Simulation summary

1. ordered In0.5Ga0.5N (space group #160): PET-MAD-S 1.6 (machine-learned potential) (remark: without LO-TO splitting) ω_max(Γ) 702 cm⁻¹
2. Ba4As2HBr (space group #166), (0001) plane strained biaxially by -1.5%: PBEsol (remark: without LO-TO splitting) ω_max(Γ) 581 cm⁻¹
3. CdPdAu6 (space group #139): PBEsol (remark: without LO-TO splitting) ω_max(Γ) 164 cm⁻¹
4. Mn3Pt (space group #194): r²SCAN (remark: doubtful: a missing or small moment may come from starting with too little spin, or none; without LO-TO splitting) ω_max(Γ) 322 cm⁻¹
5. RbKO2 (space group C2/c), +2.25% uniaxial strain along [001], other dimensions held: HSE06 (remark: without LO-TO splitting) ω_max(Γ) 883 cm⁻¹
6. TiW3 (space group #123): EAM (force field) (remark: without LO-TO splitting) ω_max(Γ) 299 cm⁻¹
7. AlGaO2Cl2 (space group #25), using the AlInO2Cl2 cell parameters: rVV10 (remark: without LO-TO splitting) ω_max(Γ) 628 cm⁻¹
8. Hf2TiN (space group #194): HSE06 (remark: without LO-TO splitting) ω_max(Γ) 510 cm⁻¹
9. ordered Sn0.375Si0.125Ge0.5 (space group #8), ε_[001] = +3%, uniaxial: PBEsol (remark: without LO-TO splitting) ω_max(Γ) 327 cm⁻¹
10. Au3VSe4 (space group #215), (110) plane strained biaxially by +1.5%: PET-MAD-S 1.6 (machine-learned potential) (remark: without LO-TO splitting) ω_max(Γ) 282 cm⁻¹
11. ordered Cs0.5K0.5H (space group #160): vdW-DF (remark: without LO-TO splitting) ω_max(Γ) 745 cm⁻¹
12. ZrNbMn2 (space group #123): PBEsol (remark: without LO-TO splitting) ω_max(Γ) 273 cm⁻¹
13. Cd4S2SeTe (space group #99): LDA (remark: without LO-TO splitting) ω_max(Γ) 266 cm⁻¹
14. BaPt2Zn2 (space group #139), under 3 GPa: MACE-MPA-0 (machine-learned potential) (remark: without LO-TO splitting) ω_max(Γ) 160 cm⁻¹
15. CdN6 (space group C2), -2.4% uniaxial strain along [100]: PBEsol (remark: without LO-TO splitting) ω_max(Γ) 2173 cm⁻¹
16. Mn3FeNi2 (space group P4/mmm), +1.5% biaxial strain in the (110) plane: MEAM (force field) (remark: without LO-TO splitting) ω_max(Γ) 306 cm⁻¹